First-principles data

- α-MoSi2 in I4/mmm, r2SCAN structure: HSE06 + Boltzmann transport with a constant mean free path (remark: the same calculation in r2SCAN missed its lab check) 295 K ordinary Hall coeff. (low field, B along a, − for electrons, + for holes) -20.4 ×10⁻¹⁰ m³/C, normal Hall coefficient at 295 K in a weak magnetic field parallel to c (negative for n-type conduction) 64.8 ×10⁻¹⁰ m³/C, directionally averaged low-field Hall coefficient R_0 at T = 295 K 8.03 ×10⁻¹⁰ m³/C
- free-electron attachment to vapor-phase CF3CH2I releasing one fluorine atom and leaving CH2ICF2⁻ as a loosely bound adduct of its fragments, parent molecule: 1,1,1-trifluoro-2-iodoethane: CCSD(T)//ωB97X-D3(BJ) (remark: not checked against measurements) minimum energy thermochemically required for the reaction at 0 K 1.67 eV
- Nb5Sb4 in I4/m, r2SCAN structure: PBEsol G/A (ballistic) across (001) 0.348 ×10¹⁵ S/m², G/A (ballistic) across (100) 0.297 ×10¹⁵ S/m², G/A (ballistic) across (110) 0.269 ×10¹⁵ S/m², G/A (ballistic) across (101) 0.343 ×10¹⁵ S/m², G/A (ballistic) across (111) 0.339 ×10¹⁵ S/m²
- amorphous InGaZnO4 of low density (5.24 g/cm³), O atom (bonded to 1 In and 3 Zn; 3.01 Å from the defect) at an O vacancy holding one H (charge -1; as H on metal; the missing O was bonded to 1 In, 1 Ga and 1 Zn; nearest metals Zn at 1.5 Å, Ga at 1.9 Å, In at 2.2 Å, Zn at 2.7 Å and In at 3.1 Å): HSE06 on r2SCAN geometries (remark: such values missed their lab check; a learned potential made the glass; metals trap two of the electrons, and in HSE06 such forms are almost never as stable as charge +1) ¹⁷O QCC (C_Q) 1.75 MHz
- the gas-phase dissociative electron attachment e⁻ + HfCp2F → HfCp2 + F⁻: PBE0-D3(BJ)//ωB97X-D3(BJ) (remark: not checked against measurements; a ground state's spin is unsure) minimum energy thermochemically required for the reaction at 0 K 3.43 eV
- isolated neutral B–K atom pair, pair energy minus the sum of the isolated-atom energies, lowest state found: scalar-relativistic r2SCAN (remark: not checked against measurements) V(r = 0.7 Å) 115.5 eV, V(r = 0.8 Å) 72.48 eV, V(r = 0.9 Å) 45.14 eV, V(r = 1 Å) 28.40 eV, V(r = 1.1 Å) 18.27 eV, V(r = 1.2 Å) 12.11 eV
- amorphous In-Ga-Zn oxide (In:Ga:Zn = 2:1:1), O atom (bonded to 2 In and 1 Ga; 3.90 Å from the defect) at interstitial H (charge -1; as a hydroxyl; nearest metals Ga at 2.4 Å, In at 2.7 Å, In at 2.7 Å, In at 2.8 Å and In at 2.8 Å): HSE06 on r2SCAN geometries (remark: such values missed their lab check; a learned potential made the glass; metals trap two of the electrons, and in HSE06 such forms are almost never as stable as charge +1) ¹⁷O QCC (C_Q) 4.63 MHz
- Hf1 Ni3 in R-3m, after r2SCAN structural relaxation: r2SCAN + Boltzmann transport with a constant mean free path (remark: this method missed its lab check; the mean Hall coefficient's sign depends on the scattering that is assumed; the bands' parts of the mean Hall coefficient nearly cancel, so unequal scattering could change even its sign; so anisotropic that a polycrystal's value can lie far from the mean) 295 K ordinary Hall coeff. (low field, B along a, − for electrons, + for holes) -9.32 ×10⁻¹⁰ m³/C, normal Hall coefficient at 295 K in a weak magnetic field parallel to c (negative for n-type conduction) 15.2 ×10⁻¹⁰ m³/C, directionally averaged low-field Hall coefficient R_0 at T = 295 K -1.16 ×10⁻¹⁰ m³/C